Computed values

Ag2CdVS2Te2 (Fmm2); PET-OMat-S (machine-learned potential); compression modulus: 45 GPa